First-principles data

| formula | space group | functional | bulk modulus B [GPa] |
|---|---|---|---|
| MoTi$_{2}$Te$_{2}$S$_{4}$ | R-3m | r²SCAN+rVV10 | 41 |
| Ta$_{3}$Hf$_{2}$Ba$_{4}$CsO$_{16}$ | P4/mmm | r²SCAN | 108 |
| Ir2Pd | P-3m1 | DFT-LDA | 337 |
| Al$_{5}$ZnTiAs$_{7}$ | P1 | r²SCAN+rVV10 | 75 |
| TlTaF8 | Cmmm | r²SCAN+rVV10 | 38 |
| Rh$_{3}$CaAs$_{2}$ | C2/m | r²SCAN | 149 |
| Pd$_{6}$Ba$_{9}$O$_{2}$ | P-62m | r²SCAN | 32 |
| Li$_{3}$NaRb$_{4}$O$_{4}$ | P-42m | r²SCAN | 25 |
| Re2ZnAl | P4mm | r²SCAN | 218 |
| Hf$_{18}$Zn$_{17}$N$_{36}$ | P3m1 | r²SCAN | 191 |
| Co$_{8}$Mn$_{3}$BaGe$_{3}$As$_{2}$ | P4/nmm | r²SCAN | 109 |
| In$_{2}$Zn$_{29}$O$_{32}$ | Amm2 | r²SCAN | 152 |